Calculated properties

compound, symmetry, case, functional, remark, result
LaNiCuAl2, P4/nmm, "(100) surface, 10.6 Å film", hybrid DFT (HSE06), -, E_vac − EF 3.67 eV
ZrW₄Mo₅ intermetallic, No. 123, "(101)-oriented surface, 12.4 Å thin film", HISS, -, E_vac − EF 3.88 eV
NbCrP (niobium chromium phosphide), No. 189, -, DFT (PBEsol), -, electronic DOS in a window of about ±0.2 eV centered on the Fermi energy 0.804 states/eV per atom; degree of spin polarisation around EF 10.06 %; shear modulus (VRH average) 113.3 GPa; VRH Young's modulus 295.5 GPa; elastic stiffness c11 400.7 GPa; elastic stiffness c12 158.3 GPa
elpasolite NiNaRb₂F₆, -, "Co incorporated on the Ni sublattice (Co_Ni), sublattice concentration 1/4", DFT (r2SCAN), "doubtful: the cells may differ in a second way, such as a distortion that only some of them made, so their differences needn't come from the stated change", electronic DOS in a window of about ±0.4 eV centered on the Fermi energy 0.215 states/eV per atom; degree of spin polarisation around EF -94.51 %
TaHfS₂Te₂, No. 156, "neutral interstitial Ta (Taᵢ), supercell size: 24 atoms", vdW-DF-C09, -, electronic DOS in a window of about ±0.4 eV centered on the Fermi energy 0.374 states/eV per atom
Ir₄Co intermetallic, -, "(0001)-oriented film, ≈11-Å-thick layer, film plane {111} in the underlying cubic frame, outermost Ir exchanged for Ru", LDA+SOC, -, magnetic moment per atom 0.25 Bohr magnetons per atom
Ba₂NiF₆ (barium nickel fluoride), -, "(0001)-oriented film, thickness ≈ 9 Å, indices referred to the ordered cell, Ca substituted for the outermost Ba", DFT (r2SCAN), -, largest atomic spin magnetic moment 1.721 μB
MnCo₄Ni₄ intermetallic, No. 139, "(100)-oriented surface, 7.4 Å thin film", DFT (r2SCAN), -, electronic DOS in a window of about ±0.2 eV centered on the Fermi energy 0.914 states/eV per atom; degree of spin polarisation around EF -71.09 %; largest atomic spin magnetic moment 3.618 μB
CaMnF₆ (calcium manganese fluoride), No. 225, "Sb incorporated on the Ca sublattice (Sb_Ca), sublattice concentration 1/4", DFT (r2SCAN), -, calculated largest eigenvalue gap in the neighborhood of the Fermi level 2.353 eV; calculated highest occupied to lowest unoccupied eigenvalue gap 2.353 eV
OsRuK₂O₂Cl₈, No. 2, -, OFR2, -, magnetic moment per atom 0.14 Bohr magnetons per atom
MgMnIn₄Se₈ (magnesium manganese indium selenide), No. 160, "Bi incorporated on the Se sublattice (Bi_Se) (next to 3 In and 1 Mg), sublattice concentration 1/16", DFT (r2SCAN), not the ground state, electronic DOS in a window of about ±0.4 eV centered on the Fermi energy 0.173 states/eV per atom; degree of spin polarisation around EF 45.50 %; net spin magnetization integrated over the cell 9.115 μB; largest atomic spin magnetic moment 4.525 μB
Sr₂PbGe₂ (strontium lead germanide), No. 65, "(100)-oriented surface, 6.0 Å thin film", hybrid DFT (HSE06), -, electronic DOS in a window of about ±0.2 eV centered on the Fermi energy 0.665 states/eV per atom
K₂MgH₄Cr₂O₁₀, No. 2, "Ta incorporated on the Cr sublattice (Ta_Cr), sublattice concentration 1/6", DD-r²SCANH, doubtful, calculated largest eigenvalue gap in the neighborhood of the Fermi level 4.824 eV
Ba₂Zn₄AlSn₃ intermetallic, No. 115, "neutral antisite Al on the Zn sublattice (Al_Zn) (site 2 of 3), supercell size: 30 atoms", r²SCAN+SOC, -, electronic DOS in a window of about ±0.4 eV centered on the Fermi energy 0.262 states/eV per atom
Chevrel-phase Mo₃S₄, -, "Cr incorporated on the Mo sublattice (Cr_Mo), sublattice concentration 1/12", r²SCAN+rVV10, -, ΔE_sub 0.47 eV
ordered In₀.₂₅Al₀.₇₅P₀.₅As₀.₅, No. 160, -, MACE-MPA-0+D3(BJ) (machine-learned potential), -, cell volume per atom 22.6 Å³ per atom